AgBiGeTe3 (space group P21/m, no. 11) | r²SCAN+rVV10 | electrons per atom (filled shells, Ge 4s): 1.8 | band centre from the Fermi level (filled shells, Ge 4s): -7.40 eV | electrons per atom (filled shells, Ge 4p): 2.2 | electrons per atom (filled shells, Te 5s): 1.8 | band centre from the Fermi level (filled shells, Te 5s): -11.18 eV | electrons per atom (filled shells, Te 5p): 4.3
C11H9AgCl4N2O2 (space group P21, no. 4) | r²SCAN+rVV10 | electrons per atom (filled shells, N 2p): 3.0 | band centre from the valence band top (filled shells, N 2p): -6.72 eV | electrons per atom (filled shells, H 1s): 0.6 | band centre from the valence band top (filled shells, H 1s): -5.92 eV | electrons per atom (filled shells, Cl 3p): 5.0 | band centre from the valence band top (filled shells, Cl 3p): -4.54 eV
La6CoSn2 (space group Fm-3m, no. 225) | r2SCAN | electrons per atom (filled shells, Sn 5s): 1.4 | band centre from the Fermi level (filled shells, Sn 5s): -7.00 eV | electrons per atom (filled shells, Sn 5p): 3.0 | band centre from the Fermi level (filled shells, Sn 5p): -1.74 eV
C8H15N3O2S (space group P-1, no. 2) | r²SCAN+rVV10 | electrons per atom (filled shells, C 2p): 2.7 | band centre from the valence band top (filled shells, C 2p): -5.51 eV | electrons per atom (filled shells, H 1s): 0.6 | band centre from the valence band top (filled shells, H 1s): -6.10 eV | electrons per atom (filled shells, O 2p): 4.7 | band centre from the valence band top (filled shells, O 2p): -3.55 eV
Sr3CoTaO7 (space group Fmm2, no. 42) | r²SCAN+U | electrons per atom (filled shells, Co 3d): 6.8 | band centre from the valence band top (filled shells, Co 3d): -4.89 eV | electrons per atom (filled shells, Ta 5d): 2.4 | band centre from the valence band top (filled shells, Ta 5d): -5.41 eV | electrons per atom (filled shells, O 2p): 5.1 | band centre from the valence band top (filled shells, O 2p): -3.11 eV
U2NpN6 (space group C2/m) | r2SCAN | electrons per atom (filled shells, U 6d): 1.8 | band centre from the valence band top (filled shells, U 6d): -4.21 eV | electrons per atom (filled shells, U 5f): 2.6 | band centre from the valence band top (filled shells, U 5f): -2.25 eV | electrons per atom (filled shells, Np 6d): 1.7 | band centre from the valence band top (filled shells, Np 6d): -4.12 eV
AcTeBr (space group Pnma, no. 62) | r²SCAN+rVV10 | electrons per atom (filled shells, Ac 6d): 1.8 | electrons per atom (filled shells, Ac 5f): 0.4 | band centre from the valence band top (filled shells, Ac 5f): -2.70 eV | electrons per atom (filled shells, Te 5s): 1.7 | band centre from the valence band top (filled shells, Te 5s): -9.93 eV | electrons per atom (filled shells, Te 5p): 4.5
UCoB4 (space group Pbam, no. 55) | r2SCAN | electrons per atom (filled shells, U 6d): 2.7 | band centre from the Fermi level (filled shells, U 6d): -4.71 eV | electrons per atom (filled shells, U 5f): 2.8 | band centre from the Fermi level (filled shells, U 5f): -1.17 eV | electrons per atom (filled shells, Co 3d): 7.6 | band centre from the Fermi level (filled shells, Co 3d): -2.74 eV
PtUSe4 (space group P2/m, no. 10) | r²SCAN+rVV10 | electrons per atom (filled shells, Pt 5d): 8.5 | band centre from the Fermi level (filled shells, Pt 5d): -4.35 eV | electrons per atom (filled shells, U 6d): 2.6 | electrons per atom (filled shells, U 5f): 2.9 | band centre from the Fermi level (filled shells, U 5f): -1.09 eV | electrons per atom (filled shells, Se 4p): 4.2
Hf2Co3Ru (space group R-3m, no. 166) | r2SCAN | electrons per atom (filled shells, Hf 5d): 3.1 | band centre from the Fermi level (filled shells, Hf 5d): -2.66 eV | electrons per atom (filled shells, Ru 4d): 7.4 | band centre from the Fermi level (filled shells, Ru 4d): -2.97 eV | electrons per atom (filled shells, Co 3d): 7.7 | band centre from the Fermi level (filled shells, Co 3d): -2.52 eV
CH6Br3HgP (space group P1, no. 1) | r²SCAN+rVV10 | electrons per atom (filled shells, Br 4p): 5.6 | band centre from the valence band top (filled shells, Br 4p): -1.08 eV
MgPdAs (space group F-43m, no. 216) | r2SCAN | electrons per atom (filled shells, Pd 4d): 9.5 | band centre from the Fermi level (filled shells, Pd 4d): -3.33 eV | electrons per atom (filled shells, As 4s): 1.8 | band centre from the Fermi level (filled shells, As 4s): -11.03 eV | electrons per atom (filled shells, As 4p): 4.1 | band centre from the Fermi level (filled shells, As 4p): -3.18 eV
Na2AgSnCl6 (space group R3, no. 146) | r²SCAN+rVV10 | electrons per atom (filled shells, Ag 4d): 9.8 | band centre from the Fermi level (filled shells, Ag 4d): -3.12 eV | electrons per atom (filled shells, Sn 5s): 1.6 | band centre from the Fermi level (filled shells, Sn 5s): -6.16 eV | electrons per atom (filled shells, Sn 5p): 1.5 | electrons per atom (filled shells, Cl 3p): 5.5
Ti4ZnPN2 (space group P-6m2, no. 187) | r2SCAN | electrons per atom (filled shells, Ti 3d): 2.8 | band centre from the Fermi level (filled shells, Ti 3d): -2.61 eV | electrons per atom (filled shells, Zn 3d): 9.9 | band centre from the Fermi level (filled shells, Zn 3d): -6.83 eV | electrons per atom (filled shells, P 3p): 3.7 | band centre from the Fermi level (filled shells, P 3p): -3.78 eV
K5Bi2F12 (space group C2/m, no. 12) | r2SCAN | electrons per atom (filled shells, K 3p): 6.0 | band centre from the Fermi level (filled shells, K 3p): -11.44 eV | electrons per atom (filled shells, Bi 6s): 1.7 | band centre from the Fermi level (filled shells, Bi 6s): -7.62 eV | electrons per atom (filled shells, Bi 6p): 1.0 | band centre from the Fermi level (filled shells, Bi 6p): -4.40 eV
AlCrSe3 (space group P21/m, no. 11) | r²SCAN+rVV10 | electrons per atom (filled shells, Al 3p): 1.7 | electrons per atom (filled shells, Cr 3d): 4.7 | band centre from the valence band top (filled shells, Cr 3d): -2.00 eV | electrons per atom (filled shells, Se 4p): 4.6 | band centre from the valence band top (filled shells, Se 4p): -2.58 eV